Simulation summary

ferroelectric o-phase (Pca21) Hf$_{0.5}$Zr$_{0.5}$O$_2$ (001) layer between two grounded W (110) contacts, 8 cation planes thick, ordered alloy, bcc W strained to fit the film, abrupt single-domain model, polarization counted from cubic fluorite, with 1/2 O added and 1/2 H added for each outermost cation at its top interface, polarized away from the top interface, at the interface that the polarization points away from | r²SCAN+rVV10 (remark: not checked against measurements) | areal density of H(film)–W(electrode) contacts 8.8 per nm² | shortest contact distance between film H and electrode W atoms 1.81 angstrom | average H(film)–W(electrode) contact distance 1.93 angstrom | areal density of O(film)–W(electrode) contacts 24.0 per nm² | shortest contact distance between film O and electrode W atoms 1.98 angstrom | average O(film)–W(electrode) contact distance 2.14 angstrom